{"compound": "CuAl", "space_group": "P-6m2", "method": "PBE", "density of states N(E) averaged over approximately EF ± 0.2 eV [states/eV per atom]": 0.249, "Fermi velocity averaged over the Fermi surface [10⁵ m/s]": 8.407, "free-carrier plasma energy averaged over all directions [eV]": 6.383, "intraband plasma energy for polarisation parallel to the basal plane [eV]": 6.375, "Drude plasma energy ħω_p along the c axis [eV]": 6.399, "product of resistivity and electron mean free path, averaged over directions [10⁻¹⁶ Ω m²]": 12.36}